Computed values

LDA predicts that a H_i^{0} center in MgY3Sc3Se8 in R-3m, no. 166 (30-atom cell) has an electronic density of states near the Fermi level (within about 0.4 eV) of 0.320 states/eV per atom.